compound; symmetry; case; functional; remark; net moment [μB/atom]
GdPdSn; P-62m; on the lattice of GdPdAl; MVS; -; 2.43
CoIn2TiO6; R3; -; GGA-PBEsol; -; 0.30
RuCu4Au4; I4/mmm; -; HSE; -; 0.23
RuAgF6; P-31c; -; r2SCANh; -; 0.38
ScMn2Al5; I4/mmm; +1.6% biaxial strain in the (001) plane; LDA; -; 0.00
CrCu4; I4/m; -; PBEsol+SOC; -; 0.66
VMn2Ge; P4/mmm; +2.4% biaxial strain in the (100) plane; OFR2; doubtful; 0.25
CrCoF6; R-3; -; TM; -; 0.12